(110)-oriented tungsten with 21.2 × 10¹⁴ hydrogen atoms/cm² added to its bare surface, recoil ejection of WH from the surface, WH with its shared ligands kicked outward normal to the surface, its W bonded to 10 surface W and 3 surface H atoms, its H atoms making 1 bonds to surface W, W 1.21 Å under the uppermost atom, 0.85 nm², 0 K
functional: r²SCAN molecular dynamics
remark: not checked against measurements
outward translational energy of desorbed WH₄ (estimated, 10.95 eV recoil): 0.09 eV
outward translational energy of desorbed WH₄ (estimated, 16.32 eV recoil): 5.65 eV